At the HLE16 level, Cd3ZnTe4 in Amm2 (+3% [100] uniaxial strain) shows a calculated band gap of 1.49 eV.
At the PBEsol level, C40 WSi2 (+1% equibiaxial strain in (10-10)) (remark: doubtful: the gap is so narrow that the bands may be crossed or inverted) shows a calculated smallest direct gap of 0.638 eV.
At the r2SCAN level, Ba2Au2Sn in Immm (remark: without LO-TO splitting) shows a highest zone-center phonon frequency of 104 cm-1.
According to HSE06, Al2B2P3As in P3m1 has a calculated smallest direct gap of 0.996 eV.
According to r2SCAN, HfTiAu2 in P4mm (at 7.5 gigapascals) has a lowest optical phonon at the zone centre (negative if imaginary) of 106.9 cm⁻¹.
According to PBEsol, YScIn2N4 in C2/m (+1.2% biaxial strain in the (001) plane) (remark: without LO-TO splitting) has a highest zone-center phonon frequency of 577 cm-1.
At the HSE06 level, Ni3In2Sb in P6/mmm shows a calculated band gap of 0.00 eV.
At the r2SCAN+D3(BJ)-ATM level, VWSe3Te in P3m1 (on the lattice of NbWSe3Te) shows a largest spin moment on one atom of 1.113 μB.